1. Mg$_2$Sc$_2$Pd$_3$Pt$_9$ in Cm, Cm-ordered, unlike-pair fraction 33%: BEEF-vdW density of states within about 0.4 eV of the Fermi level 0.775 states/eV per atom
2. Ti$_6$Co$_5$Ni in Immm: r²SCAN+rVV10 density of states within about 0.4 eV of the Fermi level 0.713 states/eV per atom, spin polarisation near the Fermi level 30.91 %, largest spin moment on one atom 1.425 μB
3. C$_{10}$H$_8$Cl$_2$AgI$_2$N$_2$ in P$\bar{1}$, -2.4% isotropic strain within the (001) plane: HSE06+D3(BJ) density of states within about 0.4 eV of the Fermi level 0.099 states/eV per atom, energy relative to the unstrained cell 1.299 meV/atom, mean in-plane stress, positive in tension -0.702 GPa
4. Pb$_5$SnS$_5$Te in P3m1, -1% isotropic strain within the (0001) plane: rev-vdW-DF2 density of states within about 0.4 eV of the Fermi level 0.071 states/eV per atom, energy relative to the unstrained cell 1.290 meV/atom, mean in-plane stress, positive in tension -0.671 GPa
5. Hf$_2$NbSnS$_8$ in P2/m, +2% uniaxial deformation along [001], cell otherwise fixed: optB88-vdW density of states within about 0.4 eV of the Fermi level 0.284 states/eV per atom
6. TaMo$_6$Cr in C2/m, C2/m ordering: r²SCAN density of states within about 0.4 eV of the Fermi level 0.528 states/eV per atom, energy relative to the Cmmm order -10.66 meV/atom
7. ZrTaMo$_2$S$_8$ in Pmm2, -1% isotropic strain within the (010) plane: r²SCAN density of states within about 0.4 eV of the Fermi level 0.459 states/eV per atom
8. HfZrTi$_2$Te$_8$ in P2/m, uniaxially strained by -2.25% along [100]: r²SCAN+D3(BJ) density of states within about 0.4 eV of the Fermi level 0.373 states/eV per atom, energy relative to the unstrained cell 3.791 meV/atom, uniaxial stress, positive in tension -1.861 GPa
9. LuAu$_2$Sn in Fm$\bar{3}$m: BEEF-vdW density of states within about 0.4 eV of the Fermi level 0.333 states/eV per atom
10. TiNb$_3$Se$_8$ in P$\bar{3}$m1: r²SCAN+rVV10 density of states within about 0.4 eV of the Fermi level 0.528 states/eV per atom
11. Cu$_5$Co$_7$ in P3m1: TM density of states within about 0.4 eV of the Fermi level 0.726 states/eV per atom, spin polarisation near the Fermi level -54.43 %, largest spin moment on one atom 1.672 μB
12. NbW$_2$Mo$_8$ in C2/m, (010) biaxial strain, ε$_∥$ = -2.4%, ε$_⊥$ = 0: HSE06 density of states within about 0.4 eV of the Fermi level 0.394 states/eV per atom, energy relative to the unstrained cell 41.35 meV/atom, mean in-plane stress, positive in tension -18.65 GPa
13. CaMgPb$_2$P$_4$ in Ama2: AM05 density of states within about 0.4 eV of the Fermi level 0.289 states/eV per atom
14. Nb$_2$Ni in Fmmm, Fmm2 ordering: PBEsol density of states within about 0.4 eV of the Fermi level 0.852 states/eV per atom, energy relative to the Fmmm order 0.001 meV/atom
15. TaMoCN in P3m1, P3m1-ordered, unlike-pair fraction 6%: r²SCAN-L density of states within about 0.4 eV of the Fermi level 0.377 states/eV per atom
16. BaCaPb$_4$ in Pnma, (010) biaxial strain, ε$_∥$ = +4.5%, ε$_⊥$ = 0: HSE06 density of states within about 0.4 eV of the Fermi level 0.457 states/eV per atom, energy relative to the unstrained cell 27.14 meV/atom, mean in-plane stress, positive in tension 2.408 GPa
17. Mn$_2$Ag$_5$Ga in P2/m: r²SCAN density of states within about 0.4 eV of the Fermi level 0.404 states/eV per atom, largest spin moment on one atom 4.341 μB
18. CoRu5Sn6 in C2/m: TM density of states within about 0.4 eV of the Fermi level 0.909 states/eV per atom, spin polarisation near the Fermi level -26.84 %, largest spin moment on one atom 1.317 μB
19. ZrW$_2$PtS$_8$ in P3m1: r²SCAN+rVV10 density of states within about 0.4 eV of the Fermi level 0.259 states/eV per atom
20. Sc$_2$TiN$_3$ in Cmmm: LDA density of states within about 0.4 eV of the Fermi level 0.222 states/eV per atom
21. PtRuNiSi3 in Pm: PBEsol density of states within about 0.4 eV of the Fermi level 0.303 states/eV per atom
22. Pt$_{12}$AlSi$_3$ in P4/mmm: HSE12 density of states within about 0.4 eV of the Fermi level 0.266 states/eV per atom
23. C12H12Cl4AuN2 in P-1: rVV10 (remark: doubtful: a missing or small moment may come from starting with too little spin, or none) density of states within about 0.4 eV of the Fermi level 0.113 states/eV per atom
24. BaNi$_4$InO$_7$ in F$\bar{4}$3m, uudd state: r²SCAN density of states within about 0.4 eV of the Fermi level 0.577 states/eV per atom, largest spin moment on one atom 1.569 μB, energy relative to the parallel start 104.4 meV per Ni atom
25. Ce$_2$Zn$_{17}$ in R$\bar{3}$m: PBEsol density of states within about 0.4 eV of the Fermi level 1.058 states/eV per atom, spin polarisation near the Fermi level 45.11 %, largest spin moment on one atom 0.589 μB
26. PtNi$_5$Al$_6$ in Cmmm: MGGAC density of states within about 0.4 eV of the Fermi level 0.414 states/eV per atom
27. Cu$_2$PtNiAl$_4$ in Imma: optPBE-vdW density of states within about 0.4 eV of the Fermi level 0.246 states/eV per atom
28. Sc$_4$SiGe$_3$ in Cm, Cm ordering: r²SCAN density of states within about 0.4 eV of the Fermi level 0.478 states/eV per atom
29. HfTa3Si2C6 in P3m1: LDA density of states within about 0.4 eV of the Fermi level 0.266 states/eV per atom
30. Zr$_4$HfCrN$_6$ in C2/m: r²SCAN density of states within about 0.4 eV of the Fermi level 0.282 states/eV per atom, spin polarisation near the Fermi level -18.10 %, shear modulus (Hill average) 99.17 GPa, Young's modulus (Hill average) 248.2 GPa, largest spin moment on one atom 1.780 μB, Poisson's ratio (Hill average) 0.251
31. Sn3SSe3Te2 in P3m1, P3m1 order with 0% unlike pairs: LDA density of states within about 0.4 eV of the Fermi level 0.292 states/eV per atom
32. Y$_4$GeBiSe$_2$ in Imma, (001) biaxial strain, ε$_∥$ = -3%, ε$_⊥$ = 0: r²SCAN density of states within about 0.4 eV of the Fermi level 0.256 states/eV per atom, energy relative to the unstrained cell 31.00 meV/atom, mean in-plane stress, positive in tension -6.744 GPa